{"compound": "Pt3Se4Te2", "space_group": "R3", "system": "substitutional arsenic on the tellurium site (AsTe) (site 2 of 2), 1 out of 8", "method": "r2SCAN+D3(BJ)", "substitution energy E_sub [eV]": 0.1}